Computed values

HSE06 hybrid DFT predicts that a (101) slab of tetragonal silver cadmium iodide in I-42m, #121 (slab thickness = 22.7 Å) has a mean distance to the nearest neighbour of 2.808 Å, a distance between the film's outermost nuclei of 22.18 Å and a shortest distance between two atoms of 2.747 Å. HSE06 hybrid DFT gives a (010) slab of Al3GaInSb5 in Cm, #8 (slab thickness = 4.4 Å) a mean distance to the nearest neighbour of 2.635 Å, a distance between the film's outermost nuclei of 3.005 Å and a shortest distance between two atoms of 2.607 Å. r2SCAN meta-GGA gives a (001) slab of Ir4BaGe6 in I-42m, #121 (slab thickness = 13.4 Å) a mean distance to the nearest neighbour of 2.498 Å, a distance between the film's outermost nuclei of 12.67 Å and a shortest distance between two atoms of 2.365 Å. DFT (PBEsol) predicts that a (110) film of Mg2YAg (about 7 Å thick, with Cd for the outermost Mg) has a mean distance to the nearest neighbour of 2.913 Å, a height between the outermost atoms of 5.512 Å and a distance from a replaced site to the nearest atom of the rest of the film of 2.967 Å. r2SCAN meta-GGA gives the (100) surface of LaPtAuAl2 in P4/nmm (4.4 Å film) a mean distance to the nearest neighbour of 2.560 Å, a distance between the film's outermost nuclei of 3.045 Å and a shortest distance between two atoms of 2.413 Å. r2SCAN meta-GGA gives a (100) slab of CuAg3 in P4/nmm, #129 (slab thickness = 8.5 Å) a mean distance to the nearest neighbour of 2.676 Å, a distance between the film's outermost nuclei of 7.171 Å and a shortest distance between two atoms of 2.403 Å. r2SCAN meta-GGA gives a (11-20) slab of NiTaSi in R-3m, #166 (slab thickness = 3.9 Å) a mean distance to the nearest neighbour of 2.333 Å, a distance between the film's outermost nuclei of 1.988 Å and a shortest distance between two atoms of 2.320 Å. r2SCAN meta-GGA gives a (001) slab of Pt2Co in I4_1/amd, #141 (slab thickness = 17.2 Å) a mean distance to the nearest neighbour of 2.673 Å, a distance between the film's outermost nuclei of 15.43 Å and a shortest distance between two atoms of 2.634 Å.